We ran r2SCAN+D3(BJ) on C5H10F6N2O4Se2 (P21/c, #14) and found that its E_form is -0.61 eV/atom.

We ran r²SCAN on La3FeIn (Pm-3m) and found that its E_form is -0.17 eV/atom.

When C3H5AuClN (P21/m, #11) is calculated with optB88-vdW (remark: doubtful: it includes the strain energy of another functional's geometry), the E_form is -0.13 eV/atom.

When C3Si (Pmma, #51) is calculated with r2SCAN+rVV10 (remark: doubtful: it includes the strain energy of another functional's geometry), the E_form is 0.39 eV/atom.

When HfWSnS6 (R-3) is calculated with r2SCAN+rVV10, the E_form is -0.92 eV/atom.

When TiNi3Si2 (C2/m) is calculated with PET-OMat-S (machine-learned potential), the E_form is -0.62 eV/atom.

As measured, PbS (rocksalt, Fm-3m) has a formation enthalpy of -98.3 kJ/mol (300 K). We ran LDA on lead(II) sulfide (PbS) (I4/mmm, #139) (remark: doubtful: it includes the strain energy of another functional's geometry) and found that its E_form is -0.51 eV/atom.

We ran r2SCAN+rVV10 on Sn2GeZnS4 (Pm) and found that its E_form is -0.56 eV/atom.

When Au5Al3 intermetallic (Cmmm, #65) is calculated with SCAN+rVV10 (remark: doubtful: it includes the strain energy of another functional's geometry), the E_form is -0.41 eV/atom.

We ran PBEsol on Ti2Ag3 intermetallic (Cmcm, #63) and found that its E_form is 0.02 eV/atom.

We ran HSE06 on Zn2Ni4IrCoC2 (I4/mmm, #139) and found that its E_form is -0.01 eV/atom.

When WMn2Ge (tungsten manganese germanide) (P4/mmm, #123) is calculated with LDA, the E_form is -0.08 eV/atom.

We ran PBEsol on La4Zn3Cu intermetallic (Pmm2, #25) and found that its E_form is -0.20 eV/atom.

We ran PBEsol on Ti6Co5Cu intermetallic (Immm, #71) and found that its E_form is -0.35 eV/atom.

Experiment gives SnS (Pnma) a formation enthalpy of -100.4 kJ/mol (298 K, marked uncertain). We ran r2SCAN+rVV10 on SnS (P4/nmm) (started as Cmce) and found that its E_form is -0.44 eV/atom.

When Ga3Se2S (Immm, #71) is calculated with r²SCAN, the E_form is -0.40 eV/atom.

We ran PET-OMat-S (machine-learned potential) on WSbBi (I4/mmm, #139) (remark: doubtful: it includes the strain energy of another functional's geometry) and found that its E_form is 0.23 eV/atom.

When BaGe6 (Cmcm) is calculated with r²SCAN, the E_form is -0.18 eV/atom.

When Mg6TiS8 (magnesium titanium sulfide) (Fm-3m, #225) is calculated with r2SCAN+rVV10, the E_form is -1.71 eV/atom.

We ran rVV10 on AlB2N3 (P63/m) and found that its E_form is -1.11 eV/atom.

We ran r²SCAN on La5RuSe4 (I4/m) and found that its E_form is -1.85 eV/atom.

We ran LDA on Ca8Cu intermetallic (Fm-3m, #225) (remark: doubtful: it includes the strain energy of another functional's geometry) and found that its E_form is 0.03 eV/atom.

When Hf3SiO (Cmcm, #63) is calculated with HSE06, the E_form is -1.46 eV/atom.

We ran rev-vdW-DF2 on PtMnSeS3 (Cm, #8) and found that its E_form is -0.51 eV/atom.

When Ga5InAsSb5 (P3m1, #156) is calculated with OFR2, the E_form is -0.21 eV/atom.

We ran MACE-MPA-0 (machine-learned potential) on V2CoAuNi8 (P-4m2) and found that its E_form is 0.00 eV/atom.

We ran r²SCAN on ordered CdS0.6Se0.2Te0.2 (R3m, #160) and found that its E_form is -0.61 eV/atom.

We ran LDA on Rb2ScSbSe4 (P2/m) and found that its E_form is -1.18 eV/atom.

When Mg2Cu2Si3 (magnesium copper silicide) (C2/m, #12) is calculated with r²SCAN, the E_form is 0.01 eV/atom.

We ran r²SCAN on La6InGa2 intermetallic (P-62m, #189) and found that its E_form is -0.49 eV/atom.

When MnAg5 intermetallic (Amm2, #38) is calculated with HSE06 (remark: not the ground state; doubtful: it includes the strain energy of another functional's geometry), the E_form is 0.04 eV/atom.

When Hg3Sn2Se2Te3 (C2/m, #12) is calculated with LDA (remark: doubtful: it includes the strain energy of another functional's geometry), the E_form is -0.23 eV/atom.